Computed values

WTiC2 (P31m) was studied in DFT-PBEsol, where its elastic stiffness c33 equals 487.9 GPa, its elastic stiffness c44 equals 117.2 GPa, its polycrystalline Poisson's ratio ν (Hill average) equals 0.352, its polycrystalline P-wave velocity equals 6.163 km/s, its polycrystalline transverse sound velocity equals 2.947 km/s and its Debye temperature from elastic constants equals 443.6 K. InGa3As3P (Pm, monoclinic) was studied in DFT-r2SCAN, where its ⟨d_NN⟩ (P site, 2-fold coordination) equals 2.355 Å. RbIBr2 (P63/mmc) was studied in WC (remark: without LO-TO splitting), where its highest phonon wavenumber at q = 0 (without LO–TO splitting) equals 208 cm-1. KLiMgTe2 (I-4m2, tetragonal) was studied in PET-MAD-S 1.6+D3(BJ) (machine-learned potential), where its G_VRH equals 8.71 GPa, its Hill-averaged Young's modulus equals 22.77 GPa, its elastic stiffness c11 equals 44.16 GPa, its elastic stiffness c12 equals 6.25 GPa, its elastic stiffness c13 equals 9.14 GPa and its elastic stiffness c33 equals 39.20 GPa. Within r2SCAN+SOC, LaSc5O9 (Cm, monoclinic) (ε_[010] = -2.4%, uniaxial) is found to have a calculated energy gap of 3.55 eV. Sb3GaS4Te2 (Cm, monoclinic) was studied in r2SCAN+D3(BJ), where its calculated energy gap equals 0.61 eV. MgHfO3 (Cmcm, orthorhombic) was studied in DFT-r2SCAN (remark: without LO-TO splitting), where its highest phonon wavenumber at q = 0 (without LO–TO splitting) equals 702 cm-1. Within MS2, LuAlTa2O8 (Imm2, orthorhombic) (remark: doubtful: it includes the strain energy of another functional's geometry) is found to have a ΔE_f of -2.99 eV atom⁻¹. Within DFT-PBEsol, HfSc2Ru3 (P4/mmm) is found to have a bulk elastic modulus of 174 GPa. IrGe2 (Fm-3m, cubic) was studied in PET-OMat-S (machine-learned potential), where its G_VRH equals 8.88 GPa, its Hill-averaged Young's modulus equals 26.10 GPa, its elastic stiffness c11 equals 161.4 GPa, its elastic stiffness c12 equals 138.6 GPa, its elastic stiffness c44 equals 7.51 GPa and its polycrystalline Poisson's ratio ν (Hill average) equals 0.470. Within DFT-r2SCAN, NbRh (P21/m) is found to have a ⟨d_NN⟩ (Nb site, 12-fold coordination) of 2.849 Å. Ga3Al2As4Sb (Imm2, orthorhombic) was studied in PET-OMat-S (machine-learned potential), where its ΔE_f equals -0.32 eV atom⁻¹. Within DFT-PBEsol, LiYSSe (R3m, rhombohedral) is found to have an a-axis lattice constant of 3.937 Å, a lattice parameter c of 18.68 Å, a ρ of 4.111 g/cm³ and a mean NN distance of 2.727 Å. PdTeIBr (P21/m) was studied in GAM (remark: doubtful: it includes the strain energy of another functional's geometry), where its mixing energy relative to PdTeI2 and PdTeBr2 in the P21/m structure equals -2.938 meV per atom. Within PBEsol+U, stannite-type CuMn2InSe4 (I-42m) is found to have a calculated energy gap of 1.00 eV. Within EAM (force field), Ti2Ni (I4/mmm, tetragonal) (in the unit cell of Ti2Pd) (remark: without LO-TO splitting) is found to have a highest phonon wavenumber at q = 0 (without LO–TO splitting) of 226 cm-1.